Calculated properties

scalar-relativistic Hartree-Fock gives the Zn–Re pair (neutral atoms, isolated) (lowest electronic state found, head-on collision, by centre-of-mass energy) (remark: not checked against measurements) a r<sub>min</sub> at 300 eV of 0.876 Å, a r<sub>min</sub> at 1000 eV of 0.657 Å and a r<sub>min</sub> at 3000 eV of 0.4827 Å.

scalar-relativistic PBE0 gives the Ga–Pb pair (neutral atoms, isolated) (lowest electronic state found, head-on collision, by centre-of-mass energy) (remark: not checked against measurements; lacks spin-orbit coupling, which matters here) a r<sub>min</sub> at 1 eV of 2.021 Å, a r<sub>min</sub> at 3 eV of 1.895 Å, a r<sub>min</sub> at 10 eV of 1.672 Å, a r<sub>min</sub> at 30 eV of 1.433 Å and a r<sub>min</sub> at 100 eV of 1.163 Å.

scalar-relativistic Hartree-Fock predicts that the Cr–Rb pair (neutral atoms, isolated) (lowest electronic state found, head-on collision, by centre-of-mass energy) (remark: not checked against measurements) has a r<sub>min</sub> at 1 eV of 2.624 Å, a r<sub>min</sub> at 3 eV of 2.147 Å, a r<sub>min</sub> at 10 eV of 1.718 Å, a r<sub>min</sub> at 30 eV of 1.388 Å, a r<sub>min</sub> at 100 eV of 1.065 Å and a r<sub>min</sub> at 300 eV of 0.813 Å.

scalar-relativistic Hartree-Fock predicts that the H–Rb pair (neutral atoms, isolated) (lowest electronic state found, head-on collision, by centre-of-mass energy) (remark: not checked against measurements) has a r<sub>min</sub> at 1 eV of 1.682 Å, a r<sub>min</sub> at 3 eV of 1.463 Å, a r<sub>min</sub> at 10 eV of 1.090 Å, a r<sub>min</sub> at 30 eV of 0.772 Å, a r<sub>min</sub> at 100 eV of 0.510 Å and a r<sub>min</sub> at 300 eV of 0.3139 Å.

scalar-relativistic r2SCAN gives the Re–Bi pair (neutral atoms, isolated) (lowest electronic state found, head-on collision, by centre-of-mass energy) (remark: not checked against measurements) a r<sub>min</sub> at 300 eV of 1.046 Å, a r<sub>min</sub> at 1000 eV of 0.793 Å and a r<sub>min</sub> at 3000 eV of 0.596 Å.

scalar-relativistic Hartree-Fock predicts that an isolated pair of neutral H and Br atoms (lowest electronic state found, head-on collision, by centre-of-mass energy) (remark: not checked against measurements) has a r<sub>min</sub> at 1 eV of 1.036 Å, a r<sub>min</sub> at 3 eV of 0.977 Å, a r<sub>min</sub> at 10 eV of 0.853 Å, a r<sub>min</sub> at 30 eV of 0.687 Å, a r<sub>min</sub> at 100 eV of 0.4711 Å and a r<sub>min</sub> at 300 eV of 0.2984 Å.

scalar-relativistic CCSD(T) predicts that an isolated pair of neutral Cu and Re atoms (lowest electronic state found, head-on collision, by centre-of-mass energy) (remark: not checked against measurements; lacks spin-orbit coupling, which matters here) has a r<sub>min</sub> at 1 eV of 1.937 Å, a r<sub>min</sub> at 3 eV of 1.806 Å and a r<sub>min</sub> at 30 eV of 1.346 Å.

scalar-relativistic PBE0 gives the O–S pair (neutral atoms, isolated) (lowest electronic state found, head-on collision, by centre-of-mass energy) (remark: not checked against measurements) a r<sub>min</sub> at 1000 eV of 0.330 Å and a r<sub>min</sub> at 3000 eV of 0.1996 Å.

scalar-relativistic MP2 gives the Sn–Au pair (neutral atoms, isolated) (lowest electronic state found, head-on collision, by centre-of-mass energy) (remark: not checked against measurements) a r<sub>min</sub> at 1 eV of 1.959 Å, a r<sub>min</sub> at 3 eV of 1.885 Å, a r<sub>min</sub> at 10 eV of 1.730 Å, a r<sub>min</sub> at 30 eV of 1.530 Å, a r<sub>min</sub> at 100 eV of 1.271 Å and a r<sub>min</sub> at 300 eV of 1.019 Å.

scalar-relativistic ωB97M-V gives the O–Sn pair (neutral atoms, isolated) (lowest electronic state found, head-on collision, by centre-of-mass energy) (remark: not checked against measurements) a r<sub>min</sub> at 1 eV of 1.423 Å, a r<sub>min</sub> at 3 eV of 1.384 Å, a r<sub>min</sub> at 10 eV of 1.289 Å, a r<sub>min</sub> at 30 eV of 1.140 Å, a r<sub>min</sub> at 100 eV of 0.905 Å and a r<sub>min</sub> at 300 eV of 0.678 Å.

scalar-relativistic LDA predicts that the Ca–Ru pair (neutral atoms, isolated) (lowest electronic state found, head-on collision, by centre-of-mass energy) (remark: not checked against measurements) has a r<sub>min</sub> at 1 eV of 1.584 Å, a r<sub>min</sub> at 3 eV of 1.527 Å, a r<sub>min</sub> at 10 eV of 1.407 Å, a r<sub>min</sub> at 30 eV of 1.237 Å, a r<sub>min</sub> at 100 eV of 1.007 Å and a r<sub>min</sub> at 300 eV of 0.799 Å.

scalar-relativistic r2SCAN gives the Cr–Hf pair (neutral atoms, isolated) (lowest electronic state found, head-on collision, by centre-of-mass energy) (remark: not checked against measurements) a r<sub>min</sub> at 300 eV of 0.831 Å, a r<sub>min</sub> at 1000 eV of 0.623 Å and a r<sub>min</sub> at 3000 eV of 0.4497 Å.

scalar-relativistic Hartree-Fock gives the V–Se pair (neutral atoms, isolated) (lowest electronic state found, head-on collision, by centre-of-mass energy) (remark: not checked against measurements) a r<sub>min</sub> at 1 eV of 1.870 Å, a r<sub>min</sub> at 3 eV of 1.775 Å, a r<sub>min</sub> at 10 eV of 1.571 Å, a r<sub>min</sub> at 30 eV of 1.320 Å, a r<sub>min</sub> at 100 eV of 1.034 Å and a r<sub>min</sub> at 300 eV of 0.789 Å.

scalar-relativistic CCSD(T) predicts that the Ne–Sb pair (neutral atoms, isolated) (lowest electronic state found, head-on collision, by centre-of-mass energy) (remark: not checked against measurements) has a r<sub>min</sub> at 1 eV of 2.330 Å, a r<sub>min</sub> at 3 eV of 1.938 Å, a r<sub>min</sub> at 10 eV of 1.513 Å, a r<sub>min</sub> at 30 eV of 1.241 Å, a r<sub>min</sub> at 100 eV of 0.978 Å and a r<sub>min</sub> at 300 eV of 0.733 Å.

scalar-relativistic MP2 gives the C–Sb pair (neutral atoms, isolated) (lowest electronic state found, head-on collision, by centre-of-mass energy) (remark: not checked against measurements) a r<sub>min</sub> at 1000 eV of 0.4299 Å and a r<sub>min</sub> at 3000 eV of 0.273 Å.

scalar-relativistic ωB97M-V gives an isolated pair of neutral Sr atoms (lowest electronic state found, head-on collision, by centre-of-mass energy) (remark: not checked against measurements) a r<sub>min</sub> at 1000 eV of 0.637 Å and a r<sub>min</sub> at 3000 eV of 0.4555 Å.

scalar-relativistic ωB97M-V gives an isolated pair of neutral Fe and Ba atoms (lowest electronic state found, head-on collision, by centre-of-mass energy) (remark: not checked against measurements) a r<sub>min</sub> at 1000 eV of 0.624 Å and a r<sub>min</sub> at 3000 eV of 0.4489 Å.

scalar-relativistic CCSD(T) gives the N–Fe pair (neutral atoms, isolated) (lowest electronic state found, head-on collision, by centre-of-mass energy) (remark: not checked against measurements) a r<sub>min</sub> at 1000 eV of 0.3561 Å and a r<sub>min</sub> at 3000 eV of 0.2211 Å.

scalar-relativistic r2SCAN gives an isolated pair of neutral Ne and Hg atoms (lowest electronic state found, head-on collision, by centre-of-mass energy) (remark: not checked against measurements) a r<sub>min</sub> at 1 eV of 2.169 Å, a r<sub>min</sub> at 3 eV of 1.872 Å, a r<sub>min</sub> at 10 eV of 1.558 Å, a r<sub>min</sub> at 30 eV of 1.290 Å, a r<sub>min</sub> at 100 eV of 1.004 Å and a r<sub>min</sub> at 300 eV of 0.759 Å.

scalar-relativistic CCSD(T) gives an isolated pair of neutral Na and Zr atoms (lowest electronic state found, head-on collision, by centre-of-mass energy) (remark: not checked against measurements) a r<sub>min</sub> at 10 eV of 1.566 Å, a r<sub>min</sub> at 30 eV of 1.277 Å, a r<sub>min</sub> at 100 eV of 0.949 Å, a r<sub>min</sub> at 300 eV of 0.699 Å, a r<sub>min</sub> at 1000 eV of 0.484 Å and a r<sub>min</sub> at 3000 eV of 0.3156 Å.

scalar-relativistic r2SCAN predicts that the B–Au pair (neutral atoms, isolated) (lowest electronic state found, head-on collision, by centre-of-mass energy) (remark: not checked against measurements) has a r<sub>min</sub> at 1000 eV of 0.4269 Å and a r<sub>min</sub> at 3000 eV of 0.2794 Å.

scalar-relativistic ωB97M-V gives the Pd–Hf pair (neutral atoms, isolated) (lowest electronic state found, head-on collision, by centre-of-mass energy) (remark: not checked against measurements; lacks spin-orbit coupling, which matters here) a r<sub>min</sub> at 1 eV of 1.842 Å, a r<sub>min</sub> at 3 eV of 1.759 Å, a r<sub>min</sub> at 10 eV of 1.603 Å, a r<sub>min</sub> at 30 eV of 1.409 Å and a r<sub>min</sub> at 100 eV of 1.166 Å.

scalar-relativistic r2SCAN gives the Ti–Y pair (neutral atoms, isolated) (lowest electronic state found, head-on collision, by centre-of-mass energy) (remark: not checked against measurements) a r<sub>min</sub> at 1000 eV of 0.570 Å and a r<sub>min</sub> at 3000 eV of 0.3914 Å.

scalar-relativistic r2SCAN gives the K–Pt pair (neutral atoms, isolated) (lowest electronic state found, head-on collision, by centre-of-mass energy) (remark: not checked against measurements; lacks spin-orbit coupling, which matters here) a r<sub>min</sub> at 1 eV of 1.816 Å, a r<sub>min</sub> at 3 eV of 1.717 Å, a r<sub>min</sub> at 10 eV of 1.543 Å, a r<sub>min</sub> at 30 eV of 1.336 Å and a r<sub>min</sub> at 100 eV of 1.079 Å.